DFT results

[HSE06-D3(BJ) on r2SCAN+rVV10 geometries] bilayer of α-In2Se3 (fourfold side up) on α-In2Se3 (fourfold side down) midway between AbBcA BaCcB and AbBcA CbAaC stacking, at 2 GPa vertical pressure, sites listed from the bottom up, capitals for anions (remark: not checked against measurements; a layer's own planes slip at some shifts, so it may keep its form only by symmetry; sensitive to the layer spacing, which this method didn't relax): energy (enthalpy) relative to AbBcA BaCcB stacking = 58.00 meV per unit cell
[rev-vdW-DF2] the reaction TiF3* → TiF2* + F* on Si-terminated C49-TiSi2(021) (axes a < c < b) (remark: this method puts whole depositions too far uphill; the surface itself rearranges): energy of reaction with all species adsorbed separately = 0.23 eV